a-InZnO (In:Zn = 1:3), hydroxyl's O at interstitial H (charge -1; with two electrons trapped on metals) by r2SCAN ΔSCF (remark: a learned potential made the glass; most sites may ionize in a larger cell; most sites include a lasting rearrangement of the glass; most sites are probably less stable than at charge +1) → 1σ of the O 1s CLS (N = 29 sites) 0.43 eV
CH$_4$ on the bare TaC(100) surface, molecular adsorbate, areal density 0.78 nm⁻² by r2SCAN+rVV10 → closest nonbonded contact between adsorbate H and surface Ta 2.73 Å, largest change in C-H bond length on adsorption 0.005 Å
gas-phase reaction HfCl4 + SiH(OSiH3)3 → Hf(Si(OSiH3)3)Cl3 + HCl, second reactant: a molecular model of a hydride; surface modeled: silica by ωB97X-D3(BJ) (remark: the new group bends back onto the metal, which a surface may not allow) → change in entropy from reactants to products at 298 K and 1 bar -8.5 J/(mol K), zero-point energy correction to the reaction enthalpy -8.4 kJ/mol
interstitial O near SiO$_2$ on the (0001) and (000-1) faces of 4H-SiC, 0.3 Å into 4H-SiC from interface 1, Si face (0001) of 4H-SiC against SiO$_2$, bonded to 1 C + 1 Si at charge 0 and to 2 Si at charge -2 by DFT-HSE06 (remark: one site in one model; one charge is only metastable; its rebonding leaves an atom further out short of a bond; this method missed its lab check) → thermodynamic transition level ε(0/-1) relative to the 4H-SiC valence band maximum 3.37 eV, 0/-1 ionization level below the CBM of 4H-SiC -0.23 eV, E(0/-1) − E$_V$, with E$_V$ of amorphous SiO$_2$ 5.55 eV, thermodynamic transition level (0/-1), energy below the conduction band minimum of amorphous SiO$_2$ 1.92 eV
a Ga dangling bond (backed by three N) with Mg in place of the Ga near the interface of Al2SiO5 on GaN(0001), 0.8 Å into the GaN from interface 1, the Ga face, (0001), of GaN against Al2SiO5 by HISS (remark: one site in one model; shallow levels aren't counted) → stable charge state across the GaN band gap 0.00 e
reconstructed a-SiO$_2$ surface with OH, further modified with 4.1 HF per nm², recoil ejection of SiF2(OH) from the surface, COM kick to SiF$_2$(OH) along the outward normal, E$_{recoil}$ = 15.33 eV, 1 Si-O bond to slab, group's Si at depth 2.76 Å from topmost atom, A$_{cell}$ = 1.45 nm², T = 0 K, one run by r2SCAN molecular dynamics (remark: a learned potential made the glass) → rise in potential energy 8.8 fs into the simulation 1.72 eV, rise in potential energy 19.3 fs into the simulation 3.73 eV, rise in potential energy 29.8 fs into the simulation 5.42 eV, rise in potential energy 43.3 fs into the simulation 7.38 eV, rise in potential energy 59.8 fs into the simulation 8.97 eV, rise in potential energy 85.3 fs into the simulation 11.01 eV
Ti–O bond cleavage in Ti(OH)$_3$-OTi(OH)$_3$ (a cluster model of TiO$_2$) by Cl⁻ in aqueous solution, 1 M etchant, 3 more waters treated explicitly, bond from the metal to the incoming group forms first by PBE0-D3(BJ)/SMD//B3LYP-D4 (remark: this method missed its lab check; includes the metal's uptake of water; the metal may hold too few waters; forms with a further bridge, which can be much lower, were left out) → first transition-state free energy referenced to the reactants at infinite separation (titanium–chlorine bond formation, 25 °C) 62.7 kJ/mol, ΔG of the intermediate vs. separated reactants (bond intact, new ligand other than H2O on the metal, 25 °C) 39.9 kJ/mol, ΔG‡(TS2) with respect to the separated reactants for Ti–O bond scission at 25 °C 45.2 kJ/mol, Gibbs energy ΔG of the post-reactive complex relative to the reactants at infinite separation (25 °C) 54.9 kJ/mol
vanadium on In's site in free-standing monolayer InSe by rev-vdW-DF2 (remark: not checked against measurements) → charge-neutral formation energy with chemical potentials from bcc V and solid In 1.14 eV